DFT results

Crystal  Symmetry  Case  Theory  Calculated band gap [eV]
Hf1 N4 Si2  Cc  at 2 GPa  GLLB-SC  3.84